Formula & Space group & Method & Remark & Formation enthalpy [eV atom⁻¹] & measured \\
\hline
In3GaSeS3 & Pm & HSE06 & - & -0.61 & - \\
Ag2CrInO4 & C2/m & LDA & not the ground state; doubtful: it includes the strain energy of another functional's geometry & -1.37 & - \\
Rb2ZrBr5I & I4mm & r²SCAN & - & -1.92 & - \\
LaNbS4 & P2/c & PET-MAD-S 1.6 (machine-learned potential) & - & -1.67 & - \\
InGa3Sb2As2 & Pm & MACE-MPA-0+D3(BJ) (machine-learned potential) & - & -0.16 & - \\
Sr6SeTe3S2 & C2 & LDA & doubtful: it includes the strain energy of another functional's geometry & -2.10 & - \\
Sr2ScPO6 & Fm-3m & RPA@r²SCAN & - & -3.13 & - \\
BiAsO4 & I41/a & LDA & - & -1.58 & BiAsO4 (phase not stated): formation enthalpy = -795.21 kJ/mol (298.15 K) \\
LiVN2 & I-42d & RPA@r²SCAN & - & -0.73 & - \\
Cs2HfSe3 & Cmcm & LDA & doubtful: it includes the strain energy of another functional's geometry & -1.37 & - \\
ScHfRuCo & F-43m & HSE06 & - & -0.58 & - \\
TiWSSe3 & P3m1 & r²SCAN+D3(BJ) & - & -0.96 & - \\
TaRh2Cu & Pmmm & HSE06 & - & -0.60 & - \\
Tl3TaSe4 & I-43m & WC & - & -0.51 & - \\
Zr5NbC2N4 & Amm2 & HSE06 & doubtful: it includes the strain energy of another functional's geometry & -1.04 & - \\
Cu2ZnPbSe4 & I-4 & PBEsol & - & -0.29 & - \\
Cs2SrMgBr6 & Fm-3m & MACE-MPA-0 (machine-learned potential) & - & -1.97 & - \\
Cd4HgSe2Te3 & Imm2 & PET-OMat-S (machine-learned potential) & - & -0.45 & - \\
In2ScAlO6 & R-3 & r²SCAN & - & -2.61 & - \\
Hf3Co & P4/mmm & r²SCAN & - & -0.09 & - \\
Ru3ZnGa2 & P4/mmm & HSE06 & - & -0.23 & - \\
MgLaAg2Ga2 & P-3m1 & PBEsol & - & -0.40 & - \\
MgAg2Zn & P4/mmm & HSE06 & doubtful: it includes the strain energy of another functional's geometry & -0.14 & - \\
MgHgSe2 & I-42d & AM05 & - & -0.77 & - \\